DFT results

HfO4Zr [P-4m2], (001) plane strained biaxially by -1.6% by PBE (remark: doubtful) -> reciprocal of the direction-averaged inverse hole effective mass 1.242 m0
O3SnZn [R32] by r²SCAN -> formation enthalpy -1.72 eV/atom